DFT results

low-density amorphous InGaZnO4 (5.53 g/cm³), O atom (bonded to 2 Ga and 1 Zn; 2.65 Å from the defect) at an O vacancy (charge 0; the missing O was bonded to 2 In and 1 Ga; nearest metals Ga at 1.2 Å, In at 1.8 Å, In at 2.6 Å, Ga at 3.3 Å and Zn at 3.6 Å) by DFT-r2SCAN (remark: not checked against measurements; a learned potential made the glass; with the core hole its sign may differ) -> initial-state O 1s binding energy relative to the average for oxygen in the defect-free film -0.55 eV, initial-state oxygen 1s core-electron binding energy minus that of the same atom without the defect -0.29 eV
2H-tungsten disulphide, magnesium in an interstitial position by r2SCAN+rVV10 (remark: a lower state may be missing) -> unpaired electron count at charge +2 0.0, unpaired electron count at charge +1 1, unpaired electron count at charge 0 0.0, on-site magnetic moment of Mg in the +1 charge state, integrated over the PAW sphere 0.04 Bohr magnetons
non-crystalline SiO2 with 4.1 surface OH groups per square nanometer, triethylaluminium adsorbed on a full inhibitor layer of (dimethylamino)trimethylsilane (bound by SiMe3(NMe2) + H* → SiC3H9* + C2H7N; 2.8 per nm²), 1.45 nm² cell by optB88-vdW//r2SCAN+rVV10 (remark: not checked against measurements; one patch of a glass that a learned potential made; the slab has a lower form) -> adsorption energy for molecular (undissociated) adsorption, negative if favourable -0.87 eV
ZrO2/SiO2 (IL)/Si(001), Si atom (bonded to 1 H at 1.49 Å and 3 Si at 2.37 to 2.43 Å; 0.5 Å into the Si from the Si/SiO2 interface at the channel's upper face) in a stack by HSE06 ΔSCF (remark: atoms' shifts narrowly missed their lab check; one small model of the interface; the frozen core made Si's shifts 12% too large in test molecules) -> Si 2p core-electron binding energy shift (ΔCEBE), with the average inside the silicon set to zero 0.25 eV
gas-phase reaction NbCl4(OtBu) → NbCl4 + OtBu by a collision-limit estimate on ωB97M-V//PBE0-D3(BJ) (remark: not checked against measurements) -> log10 k_∞ (s⁻¹), upper bound, 200 °C -16.1, log10 k_∞ (s⁻¹), upper bound, 300 °C -9.9, log10 k_∞ (s⁻¹), upper bound, 400 °C -5.6
V_O defect in amorphous In-Ga oxide, In/Ga = 1/1, 180-atom sample no. 7, Fermi level at the conduction band minimum, against ½O2 by HISS (remark: a learned potential made the glass; not checked against measurements) -> E_form (q = 0, most stable site) 2.72 eV
Ru (0001), bare, butanoic acid adsorbed, 1.01 nm² cell, gas at 10 Pa by transition-state theory on optB88-vdW//r2SCAN+rVV10 (remark: not checked against measurements) -> log10 of the equilibrium site occupancy (fraction of sites) by the intact molecule at 250 °C, neglecting reactions -2.8
zinc blende Al0.67Sc0.33N doped with 8.33% La on the cation sites, stress-free, one quasi-random Al28Sc16La4N48 cell by r2SCAN+rVV10 (remark: not checked against measurements) -> a 4.624 Å
amorphous In-Zn oxide (In:Zn = 1:3), O atom (bonded to 1 In and 3 Zn; 3.61 Å from the defect) (the higher in shift of 2 such) at an O vacancy holding two H (charge +2; as one H on metal and a hydroxyl; the missing O was bonded to 1 In and 3 Zn; nearest metals Zn at 2.0 Å, Zn at 2.3 Å, Zn at 2.4 Å, In at 2.4 Å and Zn at 3.2 Å) by DFT-r2SCAN (remark: not checked against measurements; a learned potential made the glass; without the cell's charged background, about 0.2 eV higher per unit of positive charge; with the core hole its sign may differ) -> initial-state O 1s binding energy relative to the average for oxygen in the defect-free film 0.29 eV, initial-state oxygen 1s core-electron binding energy minus that of the same atom without the defect 0.14 eV
reaction TiCpCl3* → Ti(cyclo[CCHCHCHCH])Cl3* + H* on Si-terminated C54-TiSi2(111) precovered with 8.8 Cl per nm², 1.36 nm² cell by harmonic transition-state theory on rev-vdW-DF2 (remark: this method missed its lab check on clean surfaces' barriers; the barrier may be too high, as the path starts above the reactants' lowest state; the surface itself rearranges; counts from the reactant's rearranged layer; the top may be too high, as its layer is in a higher form than the reactant's; the search may have missed a lower arrangement of the layer; may include a further rebuilding of the surface; may be too fast, as any rise to the separated fragments isn't counted) -> log10 γ (reaction probability per gas-phase collision with the surface, no blocking by the layer, 300 °C) -20.6
diamond (Fd-3m) with N_C defects at a concentration of 1.4×10²¹ cm⁻³ (site fraction 0.781%), periodic array of neutral dopants, at the undoped r2SCAN lattice, site symmetry 3m by DFT-r2SCAN (remark: not checked against measurements) -> mean NN distance d_NN of N 1.610 Å, minimum nearest-neighbor bond length d_min of N 1.472 Å, maximum nearest-neighbour distance of N 2.024 Å, displacement of the N atom from its ideal lattice site 0.23 Å, total magnetic moment per dopant 1 Bohr magnetons, mean undoped-host bond length at the substitution site 1.541 Å
Cu substituting for Al at the Σ3 (112)[1-10] symmetric tilt grain boundary in L12 Al3Sc, 1.22 solute atoms per nm² by DFT-r2SCAN (remark: the solute's site lies off the boundary plane) -> closest Cu-Al approach 2.56 Å, closest Cu-Sc approach 2.79 Å, QTAIM (Bader) atomic charge of the Cu solute -1.19 e, grain boundary expansion relative to the clean boundary, measured along the boundary normal -0.06 Å
a-InGaZnO (In:Ga:Zn = 1:3:6), O atom (of those within 4 Å) whose 1s level changes most at an O vacancy (charge +2) by LAK with a full core hole on r2SCAN geometries (remark: such values missed their lab check; a learned potential made the glass; some sites aren't minima in HSE06; some sites include a lasting rearrangement of the glass) -> 1σ width of the distribution of O K-edge absorption centroid shifts over 17 sites 0.26 eV, mean O K-edge XAS centroid shift for the 3 sites bonded to 2 Ga and 1 Zn, relative to the same atom in the defect-free structure -0.19 eV, shift of the centroid of the O K-edge absorption (relative to the same atom without the defect, mean over the 3 sites where it's bonded to 1 In, 1 Ga and 1 Zn) -0.01 eV, shift of the centroid of the O K-edge absorption (relative to the same atom without the defect, mean over the 4 sites where it's bonded to 1 In, 1 Ga and 2 Zn) 0.05 eV
W (110), bare, reaction Mo(CO)6 → Mo(CO)5* + CO* at a full inhibitor layer of hexafluoroacetylacetone (enol) (bound by Hhfac → C5HO2F6* + ½ H2; 2.0 per nm²), 1.48 nm² cell by r2SCAN+rVV10 (remark: not checked against measurements; the inhibitors move aside, over an unknown barrier; the top may be a constrained point on the way into the layer) -> E_TS relative to the separated reactants -0.29 eV, ΔE‡ shift of the TS level by the inhibitor (inhibited − uninhibited, best site on each) 5.31 eV
a-InGaZnO (In:Ga:Zn = 1:3:2), Ga atom (bonded to 5 O; 3.11 Å from the defect) at an O vacancy holding one H (charge +1; as H on metal; the missing O was bonded to 3 Ga; nearest metals Ga at 1.7 Å, Ga at 1.9 Å, Ga at 2.0 Å, Zn at 3.5 Å and Zn at 3.5 Å) by DFT-r2SCAN (remark: not checked against measurements; a learned potential made the glass; without the cell's charged background, about 0.2 eV higher per unit of positive charge; with the core hole its sign may differ) -> initial-state Ga 1s binding energy relative to the average for gallium in the defect-free film -0.06 eV, initial-state gallium 1s core-electron binding energy minus that of the same atom without the defect 0.09 eV
BO* + * → B* + O* on Al-terminated RuAl(100), with * a surface site by harmonic transition-state theory on rev-vdW-DF2 (remark: this method missed its lab check on barriers) -> log10 of the forward rate constant in s⁻¹ at 200 °C -7.1, log10 of the forward rate constant in s⁻¹ at 300 °C -3.7, log10 of the forward rate constant in s⁻¹ at 400 °C -1.2, log10 of the site-normalized backward rate constant in s⁻¹ at unit coverages, 300 °C 8.7